Formula & Space group & Theory & Remark & Relative energy E_rel (reference: I4/mmm ordering) [meV/atom] \\
\hline
Se3SiYb4 & #47 & PET-OMat-S (machine-learned potential) & - & 10.10 \\
HfO8Ta3 & #65 & GGA-PBEsol & - & 0.510 \\
InAl3As4 & Pmmm & GFN1-xTB (tight binding) & doubtful: it includes the strain energy of another functional's geometry & 7.735 \\
FeTa6V & #65 & PET-OMat-S (machine-learned potential) & - & -3.383 \\